First-principles data

Q: What does r2SCAN+rVV10 give for Heusler Ru2ZrSn?
A: The average volume per atom is 16.5 A^3/atom.

Task: estimate the r2SCAN with the coupling to phonons result for Ba4LaO5 in I4, #79.
Answer: electronic heat capacity coefficient calculated with r2SCAN, after any correction for spin-orbit interaction 6.68 mJ/(mol K²)

Task: estimate the r²SCAN result for Fe2CoNi in Pmmm.
Answer: bulk modulus 190 GPa

Q: What does r²SCAN give for BaAcScZrO6 in P1?
A: The net spin moment is 0.00 Bohr magnetons per atom.